Formula & Case & Method & Remark & Result \\
\hline
transition structure for IrH$_{2}$(NH$_{2}$)(CO)$_{3}$ formation from IrH(CO)$_{3}$ and NH$_{3}$ by gas-phase oxidative addition & singlet PES & ωB97X-D3(BJ) & - & bond-breaking N···H distance 1.45 Å; Mayer bond order of the breaking N–H bond 0.31; bond-forming Ir···N distance 2.16 Å; Mayer bond index for the forming Ir-N bond 0.58; bond-forming Ir···H distance 1.66 Å; Mayer bond index for the forming Ir-H bond 0.56 \\
transition state of the gas-phase oxidative addition Ru(C2H5)Cp(CO) + NH3 → RuH(C2H5)(NH2)Cp(CO) & singlet PES & ωB97X-D3(BJ) & - & bond-breaking N···H distance 1.60 Å; Mayer bond order of the breaking N–H bond 0.30; bond-forming Ru···N distance 2.13 Å; Mayer bond index for the forming Ru-N bond 0.63; bond-forming Ru···H distance 1.58 Å; Mayer bond index for the forming Ru-H bond 0.59 \\
the reactant complex of the gas-phase oxidative addition IrH(CO)3 + NH3 → IrH2(NH2)(CO)3 & singlet & ωB97X-D3(BJ) & - & d(N–H) for the bond broken by the reaction 1.01 Å; bond order (Mayer) of the N–H bond broken on going from reactants to products 0.98; Ir–N distance (bond formed in the reaction) 2.32 Å; Mayer bond order of the Ir–N bond formed in the reaction 0.25; Ir–H distance (bond formed in the reaction) 2.82 Å; Mayer bond order of the Ir–H bond formed in the reaction 0.00 \\
gaseous NH3 & - & PBE0-D3(BJ) & - & bond length d(N–H) 1.01 Å \\
transition state of the gas-phase oxidative addition Rh(acac) + NH3 → RhH(acac)(NH2) & triplet path; acac: acetylacetonate & ωB97X-D3(BJ) & - & bond-breaking N···H distance 1.54 Å; Mayer bond order of the breaking N–H bond 0.37; bond-forming Rh···N distance 1.94 Å; Mayer bond index for the forming Rh-N bond 0.83; bond-forming Rh···H distance 1.59 Å; Mayer bond index for the forming Rh-H bond 0.68 \\
the transition state of the gas-phase oxidative addition WCp2 + NH3 → WH(NH2)Cp2 & singlet path & ωB97X-D3(BJ) & - & bond-breaking N···H distance 1.36 Å; Mayer bond order of the breaking N–H bond 0.29; bond-forming W···N distance 2.22 Å; Mayer bond index for the forming W-N bond 0.60; bond-forming W···H distance 1.79 Å; Mayer bond index for the forming W-H bond 0.54 \\
entrance-channel complex of the gas-phase RhCl(PF3) + NH3 → RhH(NH2)Cl(PF3) oxidative addition & triplet & ωB97X-D3(BJ) & - & d(N–H) for the bond broken by the reaction 1.02 Å; bond order (Mayer) of the N–H bond broken on going from reactants to products 0.97; Rh–N distance (bond formed in the reaction) 2.29 Å; Mayer bond order of the Rh–N bond formed in the reaction 0.32; Rh–H distance (bond formed in the reaction) 2.66 Å; Mayer bond order of the Rh–H bond formed in the reaction 0.00 \\
gas-phase addition reaction Rh[MeC(NMe)2](CO)$_{2}$ + NH$_{3}$ → RhH[MeC(NMe)2](NH$_{2}$)(CO)$_{2}$ & Me-amd: N,N'-dimethylacetamidinate & ωB97X-D3(BJ) & a species has a lower, rearranged form & separation in the product of the nitrogen and hydrogen atoms whose bond was cleaved 2.54 Å; Mayer bond order (MBO) of the cleaved N–H bond in the product 0.03; r(Rh–N) for the bond formed in the product 2.04 Å; Rh–N Mayer bond order in the product (new bond) 0.86; r(Rh–H) for the bond formed in the product 1.56 Å; Rh–H Mayer bond order in the product (new bond) 0.87 \\
transition structure for IrH(CH$_{2}$CHCH$_{2}$)(NH$_{2}$)(CO)$_{2}$ formation from Ir(CH$_{2}$CHCH$_{2}$)(CO)$_{2}$ and NH$_{3}$ by gas-phase oxidative addition & singlet PES & ωB97X-D3(BJ) & - & bond-breaking N···H distance 1.48 Å; Mayer bond order of the breaking N–H bond 0.39; bond-forming Ir···N distance 2.15 Å; Mayer bond index for the forming Ir-N bond 0.50; bond-forming Ir···H distance 1.64 Å; Mayer bond index for the forming Ir-H bond 0.59 \\
transition state of the gas-phase oxidative addition RhCp + NH3 → RhH(NH2)Cp & singlet PES & ωB97X-D3(BJ) & - & bond-breaking N···H distance 1.38 Å; Mayer bond order of the breaking N–H bond 0.46; bond-forming Rh···N distance 2.03 Å; Mayer bond index for the forming Rh-N bond 0.54; bond-forming Rh···H distance 1.61 Å; Mayer bond index for the forming Rh-H bond 0.54 \\
the gas-phase oxidative addition CoCp(CO) + NH3 → CoH(NH2)Cp(CO) & - & ωB97X-D3(BJ) & - & separation in the product of the nitrogen and hydrogen atoms whose bond was cleaved 2.33 Å; Mayer bond order (MBO) of the cleaved N–H bond in the product 0.03; r(Co–N) for the bond formed in the product 1.91 Å; Co–N Mayer bond order in the product (new bond) 0.95; r(Co–H) for the bond formed in the product 1.45 Å; Co–H Mayer bond order in the product (new bond) 0.81 \\